DFT results

Crystal & Symmetry & Method & AMSET-calculated hole mobility μh at 600 K [cm²/Vs] & Peak thermoelectric power factor (PF) for holes calculated with AMSET at 600 K [μW/(cm K²)] & Thermoelectric power from AMSET for 10¹⁹ holes/cm³ at 600 K [μV/K] & p-type zT_max at 600 K for an assumed κ_lat & AMSET hole mobility along the second-best axis at 600 K [cm²/Vs] & Fröhlich scattering rate for holes in the pristine material at 600 K [per ps] \\
\hline
La2MgNiO6 & R-3 & AMSET without the carriers' screening of phonons (r2SCAN's bands fitted to HSE06's, with spin-orbit coupling) & 1 & 4.4 & 493 & 0.21 & 1 & 455.0 \\